Calculated properties

2H polytype of MoTe<sub>2</sub> (P63/mmc) with tantalum replacing 12.5% of the molybdenum (1.6×10²¹ dopant atoms per cm³), layered bulk crystal, periodic neutral dopants, pristine r2SCAN+rVV10 cell, no SOC by LAK on r²SCAN+rVV10 geometries (remark: not checked against measurements) => spin splitting of the valence band edge (minority minus majority) 0.063 eV
SiGe (F-43m) with N on 6.25% of the Si sites (1.5×10²¹ cm⁻³), ordered alloy, periodic array of neutral dopants, at the undoped r2SCAN lattice, no spin-orbit coupling by HSE06 on r²SCAN geometries (remark: not checked against measurements; unreliable, as the coarse k-mesh may polarize the carriers falsely; its carriers are neither clearly free nor bound) => spin splitting of the valence band edge (minority minus majority) 0.012 eV